Compound; Symmetry; System; Method; Remark; Result
La4GeBiTe2; P2/m; Hf substituting for La (next to 1 Bi, 2 Ge and 3 Te), 1 in 16; DFT-PBEsol; -; density of states within about 0.4 eV of the Fermi level 0.384 states/eV per atom
tetragonal Ta4CuGa; I422; neutral copper vacancy (V(Cu)), 24-atom supercell; DFT-PBEsol; -; density of states within about 0.4 eV of the Fermi level 0.798 states/eV per atom
hexagonal Hf6PtIn2; P-62m; neutral indium self-interstitial (In(i)), 27-atom supercell; DFT-HSE06; -; density of states within about 0.4 eV of the Fermi level 0.585 states/eV per atom
cubic TiMoCoAl; F-43m; -; DFT-r2SCAN; -; "density of states within about 0.4 eV of the Fermi level 0.582 states/eV per atom; spin polarisation near the Fermi level 10.68 %; largest spin moment on one atom 1.839 μB"
monoclinic Zr6Al2GaN3; C2/m; -; HSEsol; -; "density of states within about 0.4 eV of the Fermi level 0.294 states/eV per atom; energy of mixing from Zr2GaN and Zr2AlN in the R-3m structure 3.256 meV/atom"
hexagonal TiS; P6_3/mmc; boron substituting for sulfur (B(S)), sublattice concentration 1/18; GFN1-xTB (tight binding); -; density of states within about 0.4 eV of the Fermi level 3.145 states/eV per atom
rhombohedral Sr2Pt3Sn; R-3m; barium substituting for strontium (Ba(Sr)), sublattice concentration 1/8; HSE03; -; density of states within about 0.4 eV of the Fermi level 0.388 states/eV per atom
tetragonal TaCuAl2; P4/mmm; neutral aluminum antisite on the copper site (Al(Cu)), 32-atom supercell; TASK; -; density of states within about 0.4 eV of the Fermi level 0.236 states/eV per atom
tetragonal Ru2InSn; P4/mmm; neutral indium vacancy (V(In)), 32-atom supercell; DFT-PBEsol; doubtful; density of states within about 0.4 eV of the Fermi level 0.863 states/eV per atom
W2Rh3Zn; P4/mmm; neutral Zn-on-Rh antisite (next to 4 Rh, 4 W and 4 Zn), 24-atom cell; DFT-r2SCAN; -; density of states within about 0.4 eV of the Fermi level 0.467 states/eV per atom
orthorhombic CdZn2SeTe2; C222; chlorine substituting for selenium (Cl(Se)), sublattice concentration 1/4; DFT-PBEsol; -; density of states within about 0.4 eV of the Fermi level 0.199 states/eV per atom
TaMo3Se7Te; P3m1; neutral Se-on-Mo antisite (site 2 of 3), 36-atom cell; rVV10; -; density of states within about 0.4 eV of the Fermi level 0.367 states/eV per atom
orthorhombic ScZnVO4; Imma; nitrogen substituting for oxygen (N(O)) (next to 2 Sc, 1 V and 1 Zn), sublattice concentration 1/16; r2SCAN+D3(BJ)-ATM; doubtful: the cells may differ in a second way, such as a distortion that only some of them made, so their differences needn't come from the stated change; density of states within about 0.4 eV of the Fermi level 0.083 states/eV per atom
Sr2Mg5In3; P-4m2; neutral In-on-Mg antisite (site 4 of 4), 30-atom cell; DFT-PBEsol; -; density of states within about 0.4 eV of the Fermi level 0.450 states/eV per atom
hexagonal CaNi2; P6_3/mmc; -; DFT-PBEsol; -; density of states within about 0.4 eV of the Fermi level 0.923 states/eV per atom
cubic Ta3Mn; Pm-3n; neutral tantalum antisite on the manganese site (Ta(Mn)), 32-atom supercell; DFT-PBEsol; -; density of states within about 0.4 eV of the Fermi level 1.045 states/eV per atom